Computed values

| Crystal | Case | Method | Remark | Result |
|---|---|---|---|---|
| bare monoclinic HfO2(-111) | C atom (bonded to H, C and S; one of 2 alike) of intact adsorbed thiophene, coverage 0.76 per nm² | r2SCAN ΔSCF on r2SCAN+rVV10 geometries | not checked against measurements | core-level C 1s binding-energy shift (relative to C bonded to H, C and S in gaseous thiophene) -0.35 eV; initial-state part of the C 1s shift (relative to C bonded to H, C and S in gaseous thiophene) 0.99 eV; final-state (screening) part of the C 1s shift (relative to C bonded to H, C and S in gaseous thiophene) -1.34 eV |
| bare Si(111), with adatoms and rest atoms (2×2) | C atom (bonded to 2 H, O and C) of intact adsorbed EtOH, coverage 0.65 per nm² | HSE06 ΔSCF on r2SCAN+rVV10 geometries | not checked against measurements; the real surface's full reconstruction is left out; less sure, as electrons probably drifted into a level that the hole pulls down | ΔE_B C 1s (ref. C bonded to 2 H, O and C in gaseous EtOH) 0.22 eV |
| clean Cu(111) surface | C atom (bonded to 3 H and N) of intact adsorbed HNEtMe, at a coverage of 1.14/nm² | r2SCAN ΔSCF on r2SCAN+rVV10 geometries | not checked against measurements | core-level C 1s binding-energy shift (relative to C bonded to 3 H and N in gaseous HNEtMe, after adding the adsorbate-free surface's work function) -0.65 eV; initial-state part of the C 1s shift (relative to C bonded to 3 H and N in gaseous HNEtMe, after adding the adsorbate-free surface's work function) 1.61 eV; final-state (screening) part of the C 1s shift (relative to C bonded to 3 H and N in gaseous HNEtMe, after adding the adsorbate-free surface's work function) -2.26 eV |
| clean Ir(111) surface | C atom (bonded to 3 C, and to Ir of the surface) of intact adsorbed (1,3-cyclohexadiene)(methylcyclopentadienyl)iridium, at a coverage of 0.98/nm² | PBEsol ΔSCF on r2SCAN+rVV10 geometries | not checked against measurements; partly dissociated, with a bond stretched by over 18% | core-level C 1s binding-energy shift (relative to C bonded to 3 C and Ir in gaseous Ir(MeCp)(chd), after adding the adsorbate-free surface's work function) -0.67 eV |
| bare Pt(111) | C atom (bonded to 3 H and Si; one of 3 alike) of intact adsorbed SiMe3Cl, coverage 0.94 per nm² | PBEsol ΔSCF on r2SCAN+rVV10 geometries | not checked against measurements; at best metastable, as a reacted form is lower | BE(C 1s) + Φ(adsorbate-free surface) − BE(C 1s, C bonded to 3 H and Si in SiMe3Cl gas) -0.86 eV |
| hydroxylated (001) surface of anatase TiO2 with 4.7 terminal OH groups per nm² | C atom (bonded to N and 2 C; C-N 1.37 Å, C-C 1.40 to 1.41 Å) of intact adsorbed benzotriazole, at a coverage of 0.78/nm² | HSE06 ΔSCF on r2SCAN+rVV10 geometries | not checked against measurements; the real surface's full reconstruction is left out | core-level C 1s binding-energy shift (relative to C bonded to N and 2 C in gaseous benzotriazole, 1.38, 1.40 and 1.41 Å from its heavy neighbours) 0.11 eV |
| α-cristobalite SiO2(101) surface with 4.9 single silanol groups per nm² | C atom (in C5H14OSbSiTe; bonded to 3 H and C) of the adsorbed product of the step O-Sb(OEt)2* + Te(SiMe3)2 → O-Sb(OEt)(Te(SiMe3))* + SiMe3(OEt) (earlier: Sb(OEt)3 binds at O-H and loses OEt as EtOH), at a coverage of 0.61/nm² | HSE06 ΔSCF on r2SCAN+rVV10 geometries | not checked against measurements; the product may have lower forms; less sure, as electrons probably drifted into a level that the hole pulls down | core-level C 1s binding-energy shift (relative to C bonded to 3 H and C in gaseous Sb(OEt)3) -0.17 eV |
| pristine β-Si3N4(10-10) | C atom (in C5H7O2; bonded to H and 2 C) of reacted acetylacetone (enol) (split into C5H7O2 (on Si) and H (on N)), at a coverage of 0.76/nm² | HSE06 ΔSCF on r2SCAN+rVV10 geometries | not checked against measurements; other products may be lower; less sure, as electrons probably drifted into a level that the hole pulls down | C 1s core-level shift with respect to the C bound to H and 2 C atoms in gaseous Hacac 0.87 eV |